Computed values

[r2SCAN+SOC] Zr2AuGe2 [P4/mbm], (100) surface, 3.4 Å film (remark: doubtful: it includes the strain energy of another functional's geometry): specific surface energy = 1.4 J m-2
[DFT-HSE06] trigonal ordered KPbAs0.5Sb0.5 [P3m1], (11-20) facet, 6.6 Å film: specific surface energy = 0.3 J m-2
[DFT-r2SCAN] cubic Al2Sc6CO [Fm-3m], neutral vacancy on the Sc sublattice, 30-atom cell: mean outward NN displacement Δr around the defect = 0.102 Å, maximum displacement of a host atom from its unrelaxed position = 0.112 Å
[DFT-r2SCAN] tetragonal ordered Rb0.5Li0.5Cl [P4/nmm], (100) facet, 4.7 Å film: ionization potential = 6.9 eV
[optPBE-vdW] YAgW2O8 [C2/m], neutral W vacancy (4-fold site), 24-atom cell, from the pure elements (remark: doubtful: it includes the strain energy of another functional's geometry): defect formation enthalpy ΔHf = 16.0 eV
[PET-OMat-S (machine-learned potential)] La4CoPd3Ge4N4 [I-42m]: Voigt–Reuss–Hill shear modulus = 51.46 GPa, Young's modulus (Voigt–Reuss–Hill average) = 134.8 GPa, highest Γ-point phonon frequency of the simulation cell = 591.6 cm^-1, ΔE_mix vs. P4/nmm LaPdGeN and P4/nmm LaCoGeN = 2.748 meV atom⁻¹, ν (Hill average) = 0.310, isotropic aggregate VP = 4.937 km/s
[DFT-PBEsol] tetragonal PbTl4Te3 [I4/mcm], substitutional Sb impurity at the Te site (10-fold site), 16.7% Sb: calculated E_LUMO − E_HOMO = 0.000 eV
[SevenNet-0 (machine-learned potential)] monoclinic Ga2NAs [Pm], substitutional P impurity at the N site (site 3 of 3), 1 in 6 (remark: doubtful: the reference from which the result counts may be unsound): substitution energy E_sub = -0.7 eV
[DFT-HSE06] TiAgIn [P63/mmc]: density of states within about 0.2 eV of the Fermi energy = 0.630 states/eV per atom
[PBEsol+DMFT] tetragonal Al5RuTaTi [P4/mmm]: largest long-lived d-shell local moment in the paramagnetic state = 0.179 Bohr magnetons, largest equal-time local magnetic moment of any d shell = 1.619 Bohr magnetons, mass enhancement factor = 1.117
[r2SCAN-L] SrCaIr2Si2 [P4mm], Ni substituting for Ir, 1 in 8 (remark: doubtful: it includes the strain energy of another functional's geometry): substitution energy E_sub = 0.9 eV
[SevenNet-l3i5 (machine-learned potential)] trigonal Sn6CuAu2Ni3 [P-31m] (remark: without LO-TO splitting): highest optical phonon frequency at Γ = 213 cm^-1
[GW (G0W0 from HSE06)] orthorhombic MgCa2AsSb [Cmc2_1]: calculated band gap = 2.0 eV
[DFT-HSE06] tetragonal ordered Mg0.5Hg0.5Se [I-42d]: cell parameter a = 6.044 Å, c-axis lattice parameter = 12.19 Å, mass per unit volume = 5.709 g/cm³, nearest-neighbor distance averaged over all atoms = 2.602 Å, shortest nearest-neighbor distance = 2.578 Å
[SG4] trigonal AlGa2P2As [P3m1], substitutional S impurity at the P site (site 3 of 4), 1 in 12 (remark: doubtful): calculated largest gap near EF = 0.676 eV
[DFT-PBEsol] BaCu4P2 [R-3m], (10-11) surface, 3.4 Å film: density of states within about 0.2 eV of the Fermi energy = 0.412 states/eV per atom
[r2SCAN+rVV10] Ti4Fe2As3 [Amm2], (010) surface, 16.6 Å film (remark: doubtful): density of states within about 0.2 eV of the Fermi energy = 0.533 states/eV per atom, spin polarization near EF = -30.99 %, largest atomic spin magnetic moment = 3.025 Bohr magnetons
[mBEEF] monoclinic LiSO3F [C2/m] (remark: doubtful: it includes the strain energy of another functional's geometry): formation energy per atom = -2.1 eV per atom
[DFT-PBEsol] rhombohedral AlCr3Mn2Se8 [R-3m]: largest atomic spin magnetic moment = 4.012 Bohr magnetons
[DFT-r2SCAN] tetragonal Bi2O2Se [I4/mmm], substitutional Ru impurity at the Bi site, 10% Ru: cell parameter a = 3.878 Å, c-axis lattice parameter = 12.47 Å, mean distance between the dopant and its 4 nearest neighbours = 2.607 Å, relative change in volume per atom = 0.712 %
[DFT-PBEsol] PtNi2, (010) film, about 11 Å thick, with Pd for the outermost Ni: vacuum work function = 5.4 eV
[DFT-r2SCAN] W3MoS4Te4, I substituting for S (site 2 of 2) in a sheet, 1 in 12: net μ_spin per cell = 1 Bohr magnetons, largest atomic spin magnetic moment = 0.269 Bohr magnetons
[DFT-HSE06] orthorhombic Rh8ZrSb2 [Immm], (001) facet, 6.1 Å film: density of states within about 0.2 eV of the Fermi energy = 0.759 states/eV per atom
[DFT-r2SCAN] trigonal AlFe8Ti3 [P3m1], neutral Al antisite on the Fe site (site 2 of 4), 36-atom cell, from the pure elements (remark: doubtful): defect formation enthalpy ΔHf = -0.2 eV